Within r²SCAN+rVV10, Zr(NMe2)4 adsorbed on β-Si3N4(0001) with 6.0 OH and 6.0 NH per nm² (coverage 0.67 per nm², reacted: ZrC8H25N4 (with H from the surface, on O)) (remark: not checked against measurements; the surface is metastable, as it has a lower form; other products may be lower) is found to have a reactive adsorption energy from the gas (negative if exothermic) of -2.15 eV.